{"compound": "monoclinic TiPtSi2", "space_group": "Pm, No. 6", "method": "DFT-PBEsol", "shortest distance from Ti to its first shell of neighbours [Å]": 2.520, "longest distance from Ti to its first shell of neighbours [Å]": 3.028}
{"compound": "tetragonal BeSnP2", "space_group": "I-42d, No. 122", "method": "MACE-MPA-0 (machine-learned potential)", "remark": "without LO-TO splitting", "highest zone-center phonon [cm⁻¹]": 510}
{"compound": "B11 TiAg", "space_group": "P4/nmm, No. 129", "system": "biaxial ε_∥ = +0.8%, (110) plane", "method": "DFT (r2SCAN)", "strain normal to the (110) plane [%]": -1.126}
{"compound": "monoclinic Hf2SnGeO8", "space_group": "P2, No. 3", "method": "DFT (r2SCAN)", "volume [Å³ per atom]": 12.9}
{"compound": "hexagonal CuGa2SiN4", "space_group": "P-6m2, No. 187", "method": "DFT (r2SCAN)", "density of states within about 0.2 eV of the Fermi level [states/eV per atom]": 0.164}
{"compound": "Hf2ZrNbO8", "space_group": "Pmm2", "system": "-1.2% biaxial strain in the (010) plane", "method": "DFT (LDA)", "volume [Å³ per atom]": 10.3}
{"compound": "cubic HgTaO3", "space_group": "Pm-3m, No. 221", "method": "SevenNet-0 (machine-learned potential)", "shear modulus (Hill average) [GPa]": 61.27, "Young's modulus (Hill average) [GPa]": 164.6, "elastic constant C11 [GPa]": 312.6, "elastic constant C12 [GPa]": 106.2, "elastic constant C44 [GPa]": 42.62, "Poisson's ratio (Hill average)": 0.343}
{"compound": "rhombohedral BiInO3", "space_group": "R32, No. 155", "system": "[1-100], [11-20] shear strain component = +0.75%", "method": "DFT-PBEsol", "computed smallest direct gap [eV]": 1.670}
{"compound": "HfZr2N3", "space_group": "P-6m2", "method": "DFT-PBE", "density of states within about 0.4 eV of the Fermi level [states/eV per atom]": 0.256}
{"compound": "cubic MnCo", "space_group": "Pm-3m, No. 221", "method": "DFT-PBE", "magnetic moment [μB per atom]": 2.02}
{"compound": "YScGaN3", "space_group": "I4mm", "method": "revPBE", "remark": "doubtful", "hole mass (harmonic mean over directions) [m_e]": 0.323}
{"compound": "monoclinic Cd6S5Se", "space_group": "Cm, No. 8", "system": "biaxial ε_∥ = +3%, (001) plane", "method": "Stillinger-Weber (force field)", "energy relative to the unstrained cell [meV/atom]": 16.48, "mean in-plane stress, positive in tension [GPa]": 3.369}